Q: What does DD-PBE0 on HSE06 geometries give for Ta on the Si site (Ta(Si)) in zinc-blende SiGe (an ordered alloy, charge 0, spin 1/2, about D2d symmetry, nucleus: Si with 4 Ge at 2.39 to 2.40 Å, 7.87 Å from the atom with the most spin, mean of 8 alike) (remark: the isotropic part lacks core polarization)?
A: The isotropic ²⁹Si hyperfine coupling a is -2.31 MHz and the axial ²⁹Si hyperfine coupling b (A∥ = a + 2b) is 0.11 MHz.

Q: What does PBEsol on HSE06 geometries give for a P–vacancy defect pair (P(Si)–V(C)) in zinc-blende silicon carbide (3C polytype, charge 0, spin 1/2, about Cs symmetry, nucleus: Si with 4 C at 1.88 to 1.89 Å, 3.05 Å from the atom with the most spin, mean of 2 alike) (remark: another electronic state than HSE06's; the isotropic part lacks core polarization)?
A: The isotropic ²⁹Si hyperfine coupling a is -3.56 MHz and the axial ²⁹Si hyperfine coupling b (A∥ = a + 2b) is -0.41 MHz.

Task: estimate the r2SCAN on HSE06 geometries result for an Au–In defect pair (Au(Si)–In(Si)) in silicon (charge -1, spin 1/2, about Cs symmetry, nucleus: Si with 4 Si at 2.36 Å, 3.82 Å from the atom with the most spin, mean of 2 alike) (remark: the isotropic part lacks core polarization).
Answer: isotropic ²⁹Si hyperfine coupling a -25.6 MHz and axial ²⁹Si hyperfine coupling b (A∥ = a + 2b) -3.90 MHz

Task: estimate the DFT-HSE06 result for C on Si's site next to Ge on Si's site in beta-Si3N4 (P63/m) (charge -1, spin 1/2, about C1 symmetry, nucleus: Si with 4 N at 1.73 to 1.77 Å, 2.99 Å from the atom with the most spin) (remark: the isotropic part lacks core polarization).
Answer: isotropic ²⁹Si hyperfine coupling a -75.0 MHz and axial ²⁹Si hyperfine coupling b (A∥ = a + 2b) -4.17 MHz

Q: What does DD-PBE0 on HSE06 geometries give for C on Si's site next to S on O's site in α-quartz SiO2 (P3221) (charge -1, spin 1/2, about C1 symmetry, nucleus: Si with 4 O at 1.61 to 1.63 Å, 2.62 Å from the atom with the most spin) (remark: a lower, rearranged state exists; the isotropic part lacks core polarization)?
A: The isotropic ²⁹Si hyperfine coupling a is -5.04 MHz and the axial ²⁹Si hyperfine coupling b (A∥ = a + 2b) is -1.56 MHz.

Task: estimate the r2SCAN on HSE06 geometries result for La on Hf's site next to P on Si's site in HfSiO4 (I41/amd) (charge +1, spin 1/2, about C2v symmetry, nucleus: Si with 4 O at 1.61 to 1.62 Å, 4.18 Å from the atom with the most spin, mean of 2 alike) (remark: not a gapped ground state in this method; the isotropic part lacks core polarization).
Answer: isotropic ²⁹Si hyperfine coupling a 5.85 MHz and axial ²⁹Si hyperfine coupling b (A∥ = a + 2b) -0.35 MHz

Q: What does PBEsol on HSE06 geometries give for a Ge–Si defect pair (Ge(Al)–Si(Al)) in aluminum nitride (charge -1, spin 1/2, about Cs symmetry, nucleus: Si with 4 N at 1.68 to 1.81 Å, part of the defect, 3.47 Å from the atom with the most spin) (remark: this charge is never the stable one; the isotropic part lacks core polarization)?
A: The isotropic ²⁹Si hyperfine coupling a is -0.49 MHz and the axial ²⁹Si hyperfine coupling b (A∥ = a + 2b) is -1.38 MHz.